NiAgAl₂ intermetallic [#44] by MS-PBEl → DOS within ~0.2 eV of EF 0.392 states/eV per atom, average band velocity magnitude at EF 6.861 10⁵ m/s